DFT results

formula  symmetry  case  functional  DOS within ~0.4 eV of EF [states/eV per atom]
triclinic Mo2 Nb1 S10 Ta2  P1  substitutional Sb impurity at the S site (site 5 of 10), substituted fraction x = 1/20  rev-vdW-DF2  0.427
YPdGa2  Cmcm  neutral Pd vacancy, 32-atom cell  HSE06  0.346